{"compound": "cyclo[CH2CH2CHCHCH](ad) → HCp(ad) + H(ad) on Ni2Al3(10-11) (Al-terminated)", "method": "rev-vdW-DF2", "length of the breaking C-H bond in the transition state [Å]": 1.77, "TS imaginary mode frequency with a frozen slab (absolute value) [cm-1]": 564, "net Bader charge of the adsorbate at the transition state [e]": -2.04, "ZPE difference between transition state and initial state [eV]": -0.15}
{"compound": "S-for-Sc substitution at the Al3Sc(111)‖w-AlN(000-1) (N-terminated) coincidence interface", "system": "one solute atom per 1.16 nm², matched at 4:13 surface cells, rotated by 13.9°, AlN strained by 3.2% and 3.2%", "method": "DFT-PBEsol", "remark": "not checked against measurements; an idealized interface, with no sites tried inside the AlN; the solute relaxes over 1 Å off that site", "min E_seg vs. substitutional solute in bulk Al3Sc (E_seg < 0: segregation favored) [eV]": -2.15}